With transition-state theory on ωB97M-V//r2SCAN+rVV10, we obtain for the reaction O-H* + MoF6 → O-MoF5* + HF on amorphous Ta2O5 with 4.7 OH/nm² (supercell area 1.27 nm², p_gas = 10 Pa) (remark: r2SCAN+rVV10 missed its lab check on sticking probabilities; a lower path may exist; a proton moves first, over the path's highest saddle; one patch of a glass that a learned potential made; other bonds change too; the slab has a lower form) a log10(k_rev/s⁻¹) at 250 °C of 7.5 and a log10 of the reactive uptake coefficient at 250 °C of 0.0. With transition-state theory on rev-vdW-DF2//r2SCAN+rVV10, we obtain for the reaction Ru(dmbd)(CO)3 → C9H9O3Ru* + H* (by C-H scission; Ru(dmbd)(CO)3 = tricarbonyl(2,3-dimethylbutadiene)ruthenium) at a full inhibitor layer of aniline (bound by aniline → C6H6N* + ½ H2; 1.9 per nm²) on bare Ru(0001) surface (supercell area 1.57 nm², p_gas = 10 Pa) (remark: not checked against measurements; an unconfirmed saddle; other bonds change too; with estimated vibrations) a log10(k_rev/s⁻¹) at 250 °C of 8.2 and a log10 of the reactive uptake coefficient at 250 °C of 0.0. Calculations on the reaction HfCp(NMe2)3 → C11H22HfN3* + H* (by C-H scission; HfCp(NMe2)3 = (cyclopentadienyl)tris(dimethylamido)hafnium) at a full inhibitor layer of ethanol (bound by EtOH → C2H5O* + ½ H2; 6.7 per nm²) on bare W(110) (1.48 nm² cell, gas at 10 Pa) with transition-state theory on rev-vdW-DF2//r2SCAN+rVV10 (remark: not checked against measurements; a product has no bond to the surface, and might desorb; an unconfirmed saddle; with estimated vibrations) yield a log10(k_rev/s⁻¹) at 250 °C of -1.1. Calculations on the reaction C5H7O2* + H2 → Hacac + H* at a full inhibitor layer of acetylacetone (enol) (bound by Hacac → C5H7O2* + ½ H2; 2.7 per nm²) on bare Cu(111) surface (supercell area 1.48 nm², p_gas = 10 Pa) with transition-state theory on optB88-vdW//r2SCAN+rVV10 (remark: r2SCAN+rVV10 missed its lab check on layers' densities and losses) yield a log10(k_rev/s⁻¹) at 250 °C of 9.3, an Arrhenius activation energy for desorption of the gaseous product at 250 °C of 0.47 eV, a decadic logarithm of the rate constant for release of the gaseous product from the surface in s⁻¹ at 250 °C of 12.5 and a log10 of the reactive uptake coefficient at 250 °C of -8.3. With transition-state theory on optB88-vdW//r2SCAN+rVV10, we obtain for the reaction Si2Cl6 → SiCl3* + SiCl3* on bare TiN(100) (1.16 nm² cell, gas at 10 Pa) (remark: r2SCAN+rVV10 missed its lab check on sticking probabilities; with estimated vibrations) a log10(k_rev/s⁻¹) at 250 °C of 6.9. With transition-state theory on rev-vdW-DF2//r2SCAN+rVV10, we obtain for the reaction [C2H5O]* + HfCl4 → Cl* + [C2H5O]HfCl3* at a full inhibitor layer of ethanol (bound by EtOH + OH* → C2H5O* + H2O; 4.5 per nm²) on hydroxylated m-ZrO2(-111) with 4.5 bridging OH/nm² (supercell area 1.33 nm², p_gas = 10 Pa) (remark: not checked against measurements; from a constrained structure, not a true saddle; in the adsorbed product the ligand only bridges to the surface; other bonds change too; with estimated vibrations) a log10(k_rev/s⁻¹) at 250 °C of -5.1. With transition-state theory on r2SCAN+rVV10, we obtain for the reaction Ru(dmbd)(CO)3 → Ru(dmbd)(CO)2* + CO (Ru(dmbd)(CO)3 = tricarbonyl(2,3-dimethylbutadiene)ruthenium) at a full inhibitor layer of (dimethylamino)trimethylsilane (bound by SiMe3(NMe2) + H* → SiC3H9* + C2H7N; 0.7 per nm²) on methylated a-SiO2 slab modeling SiOCH, bearing 2.8 Si-CH3 groups and 1.4 OH groups per nm² (supercell area 1.45 nm², p_gas = 10 Pa) (remark: not checked against measurements; a product has no bond to the surface, and might desorb; from a constrained structure, not a true saddle; one patch of a glass that a learned potential made; the slab may have a lower form; with estimated vibrations) a log10(k_rev/s⁻¹) at 250 °C of 9.9. Calculations on the reaction O-H* + Si3H8 → O-SiH(SiH3)2* + H2 on amorphous Al2O3 with 7.2 OH/nm² (supercell area 1.11 nm², p_gas = 10 Pa) with transition-state theory on ωB97M-V//r2SCAN+rVV10 (remark: r2SCAN+rVV10 missed its lab check on sticking probabilities; a higher saddle may lie on the way; one patch of a glass that a learned potential made; other bonds change too; the slab has a lower form) yield a log10(k_rev/s⁻¹) at 250 °C of -0.6 and a log10 of the reactive uptake coefficient at 250 °C of -8.7.